Simulation summary

With r2SCAN on HSE06 geometries, we obtain for Ca on Sn's site in rutile SnO2 (space group P42/mnm) (charge +1, spin 3/2, about Cs symmetry, nucleus: Sn with 6 O at 1.98 to 2.13 Å, 2.13 Å from the atom with the most spin) (remark: the ground state is unsure) a site spin magnetisation (Voronoi-cell integration) of -0.008 electrons.
Calculations on tetragonal (P42/nmc) Hf0.5Zr0.5O2 with Ti on 12.5% of the cation sites (clamped to the polar phase's (111) plane at +2% biaxial strain, in its own lowest orientation, one quasi-random Hf14Zr14Ti4O64 cell) with r2SCAN meta-GGA (remark: not checked against measurements; the tetragonal cell is distorted, and is tetragonal only on average) yield a shortest pseudocubic lattice parameter of 5.053 Å, an intermediate pseudo-cubic cell parameter of 5.086 Å and a maximum pseudocubic lattice parameter of 5.291 Å.
With optB88-vdW//rev-vdW-DF2, we obtain for the reaction OCCH2CO* → CH2CO* + CO* on Ir(100) (remark: not checked against measurements) an energy change of the surface reaction, each species adsorbed on its own of -1.11 eV.
Calculations on magnesium incorporated on the aluminum sublattice (MgAl) in GaAlSb₂ (space group No. 115) (an ordered alloy, with the pure elements as reservoirs) with HSE06 hybrid DFT (remark: not checked against measurements) yield a midgap formation energy of 0.19 eV, an equilibrium charge state for a mid-gap Fermi level of -1 e and a formation energy in the -1 charge state with the Fermi level at the valence band maximum of 0.74 eV.